Q: What does HSE03 give for Cu₃LiTe₄Zr (space group No. 215) (shear strain of +3.6% between the [001] and [110] directions)?
A: The computed min. direct gap is 2.417 eV and the median of the optical transition energies is 4.826 eV.

Q: What does PET-OMat-S (machine-learned potential) give for Na₂CN₂ (sodium cyanamide) (space group No. 12) (biaxially strained by +1% in the (001) plane)?
A: The volume per atom is 13.6 Å3/atom.

Q: What does PBEsol give for Fe₄Ni₃ (space group No. 139) ([001] axis strained uniaxially by -3.6%) (remark: doubtful: two programs disagree under PBEsol)?
A: The spin polarisation in the vicinity of the Fermi level is -15.13 %.

Task: estimate the OFR2 result for Ni3In (space group I4/mmm).
Answer: electronic DOS in a window of about ±0.2 eV centered on the Fermi energy 1.409 states/eV per atom and average v_F 1.831 10⁵ m/s

Task: estimate the HSE06 result for AgAu₂Sb (space group No. 123).
Answer: ΔE_f 0.03 eV/atom

Task: estimate the PBEsol result for AlKSe₂ (space group No. 140) (biaxially strained by -1.2% in the (001) plane).
Answer: strong optical absorption onset E_onset at 10 μm⁻¹ 3.634 eV, 589 nm reflectivity 19.73 %, RI at 589 nm 2.599, imaginary refractive index (589 nm) 0.000, RI at 193 nm 1.944 and imaginary refractive index (193 nm) 2.095

Q: What does HSE06 give for Pt₃V (space group No. 194)?
A: The electronic DOS in a window of about ±0.2 eV centered on the Fermi energy is 0.604 states/eV per atom, the spin polarisation in the vicinity of the Fermi level is 69.91 %, the largest on-site spin moment is 1.570 Bohr magnetons, the Hill-averaged Poisson ratio is 0.377, the longitudinal acoustic velocity (polycrystalline average) is 4.010 km/s and the isotropic aggregate V_S is 1.781 km/s.
As measured, Pt3V (phase not stated) has an ordered moment of 1 μB (for V, 1.7 K, atomically ordered).

Q: What does HSE06@PBE give for a 2D slab of HgSe₂Sn (remark: doubtful)?
A: The IP is 5.31 eV.